{"compound": "ordered In0.8Al0.2Sb", "space_group": "I-4m2, No. 119", "method": "GAM", "mean atomic volume [Å³/atom]": 36.9}
{"compound": "Mg2ScPd", "space_group": "F-43m, No. 216", "method": "HSE", "calculated VBM–CBM gap [eV]": 0.00}
{"compound": "LaAgCdP2", "space_group": "P3m1, No. 156", "method": "optB88-vdW", "harmonic mean of the directional hole effective masses [m_0]": 0.195}
{"compound": "TiCuZn", "space_group": "P63/mmc, No. 194", "method": "MS2", "DOS near EF (about ±0.2 eV) [states/eV per atom]": 0.626}